First-principles data

Calculations on the band of the Si-H stretch of SiH bonded to three Si (9 modes per cell) on hydrogen-terminated silicon (111) with one hydrogen atom on every surface atom (slab model with a cell area of 1.2 nm²) with PBEsol (remark: not checked against measurements) yield an infrared intensity (per cell, field normal to the surface) of 100 km/mol.

Calculations on the band of the Al-N stretch of NH2 bonded to Al (mixed with the motion of the slab's own bonds; the lower in wavenumber of 2 such; 2 modes per cell) at the reacting site before the step N-H* + MoO2Cl2 → N-MoO2Cl* + HCl on (10-10) face of AlN whose topmost Al atoms each carry one NH2 and whose topmost N atoms each carry one H (slab model with a cell area of 0.9 nm²) with r2SCAN+rVV10 (remark: not checked against measurements) yield an infrared intensity (per cell, field normal to the surface) of 1.8 km/mol.

With PBEsol, we obtain for the band of the Hf-N stretch of N bonded to two C and Hf (mixed with the torsion of CH3 bonded to N; one mode per cell) at the reacting site after the step N-H* + HfCp(NMe2)3 → N-Hf(C5H5)(NMe2)2* + HNMe2 on β-Si3N4(0001) with NH2 and NH coverages of 6.0 and 6.0 nm⁻² (slab model with a cell area of 1.5 nm²) (remark: not checked against measurements; the product may have lower forms; less sure, as it couples to atoms that were held; rough, from few k-points) an infrared intensity (per cell, summed over both in-plane directions) of 7.6 km/mol.

Calculations on the band of the twist of CH2 bonded to C and N (3 modes per cell) at the reacting site after the step Ge-H* + Hf(NEtMe)4 → Ge-Hf(NEtMe)3* + HNEtMe on H-terminated Ge(100)-(2×1) (one H per dimer atom) (slab model with a cell area of 1.3 nm²) with r2SCAN+rVV10 (remark: not checked against measurements; this method's intensities are noisy on Si and Ge, and weak ones by twofold or more; the product may have lower forms) yield an infrared intensity (per cell, field normal to the surface) of 3.3 km/mol.

With PBEsol, we obtain for the band of the antisymmetric C-H stretch of CH3 bonded to N (the lower in wavenumber of 2 such; 3 modes per cell) at the reacting site after the step O-Hf(C5H5)(NMe2)2* → O-HfH(C5H5)(NMe2)* + MeN=CH2 (earlier: HfCp(NMe2)3 binds at O-H and loses NMe2 as HNMe2) on α-cristobalite SiO2(101) with a single-silanol density of 4.9 nm⁻² (slab model with a cell area of 1.6 nm²) (remark: not checked against measurements; the product may have lower forms; rough, from few k-points) an infrared intensity (per cell, summed over both in-plane directions) of 120 km/mol.

With r2SCAN+rVV10, we obtain for the band of the bend of OH bonded to two Hf (the highest in wavenumber of 5 such; one mode per cell) at the reacting site after the step O-H* + HfI4 → O-HfI3* + HI on hydroxylated monoclinic HfO2(-111), with 2.3 terminal OH and 2.3 bridging OH per nm² (1.3 nm² cell) (remark: not checked against measurements; the product may have lower forms) an infrared intensity (per cell, field normal to the surface) of 0.4 km/mol.

With PBEsol, we obtain for the band of the bend of CH bonded to three C (the higher in wavenumber of 2 such; 24 modes per cell) on diamond(100)-(2×1), with one H on each dimer atom (slab model with a cell area of 1.0 nm²) (remark: not checked against measurements) an infrared intensity (per cell, field normal to the surface) of 0.0 km/mol.

Calculations on the band of the bend of OH bonded to two Al and Hf (the higher in wavenumber of 2 such; one mode per cell) at the reacting site after the step O-H* + HfI4 → O-HfI3* + HI on α-Al2O3(0001) (hydroxylated, bridging OH: 15.3 nm⁻²) (slab model with a cell area of 1.4 nm²) with PBEsol (remark: not checked against measurements; the product may have lower forms; rough, from few k-points) yield an infrared intensity (per cell, summed over both in-plane directions) of 180 km/mol.